DFT results

Crystal, Symmetry, Method, Result
zircon-type VScO4, I4_1/amd, "r2SCAN+U with the gap of HSE06, with independent particles", film extinction coefficient at 193 nm 1.04; film refractive index at 193 nm 2.53
FeW2B2, Immm, "r2SCAN, with independent particles", film extinction coefficient at 193 nm 2.35; film refractive index at 193 nm 2.11; thickness needed to block 193 nm light to OD 3 45 nm
NbGaO4, I4_1md, "r2SCAN with the gap of HSE06, with independent particles", film extinction coefficient at 193 nm 1.56; film refractive index at 193 nm 2.32
zinc blende CuCl, -, "r2SCAN with the gap of HSE06, with independent particles", film extinction coefficient at 193 nm 0.54; film refractive index at 193 nm 2.41
Ca2GeSe4, Pnma, "r2SCAN with the gap of HSE06, with independent particles", film extinction coefficient at 193 nm 2.01; film refractive index at 193 nm 2.56
Nb2GaScO8, P2, "r2SCAN with the gap of HSE06, with independent particles", film extinction coefficient at 193 nm 1.31; film refractive index at 193 nm 2.77
Sn16Te7O40, P1, "r2SCAN+rVV10 with the gap of HSE06, with independent particles", film extinction coefficient at 193 nm 0.77; film refractive index at 193 nm 2.09
Ge4SiO4TeSe5, C2, "r2SCAN with the gap of HSE06, with independent particles", film extinction coefficient at 193 nm 1.19; film refractive index at 193 nm 2.33
ZnIn3SnN5, P21, "r2SCAN+rVV10 with the gap of HSE06, with independent particles", film extinction coefficient at 193 nm 1.19; film refractive index at 193 nm 2.21
AgFe2Se3, Pnma, "r2SCAN with the gap of HSE06, with independent particles", film extinction coefficient at 193 nm 1.04; film refractive index at 193 nm 2.13
TaLuPb2O6, R3, "r2SCAN with the gap of HSE06, with independent particles", film extinction coefficient at 193 nm 1.62; film refractive index at 193 nm 2.67
Al2Ni4MnGe, R-3m, "r2SCAN, with independent particles", film extinction coefficient at 193 nm 2.32; film refractive index at 193 nm 2.01; thickness needed to block 193 nm light to OD 3 45 nm
Al2OsRe2, I4/mmm, "r2SCAN, with independent particles", film extinction coefficient at 193 nm 2.25; film refractive index at 193 nm 1.80; thickness needed to block 193 nm light to OD 3 47 nm
LiGe3N4, Pbca, "r2SCAN+rVV10 with the gap of HSE06, with independent particles", film extinction coefficient at 193 nm 0.92; film refractive index at 193 nm 2.69
La2HPO2, Cmcm, "r2SCAN+D4 with the gap of HSE06, with independent particles", film extinction coefficient at 193 nm 1.18; film refractive index at 193 nm 2.56
Sn4TeSe3, Pm, "r2SCAN+rVV10 with the gap of HSE06, with independent particles", film extinction coefficient at 193 nm 2.25; film refractive index at 193 nm 1.02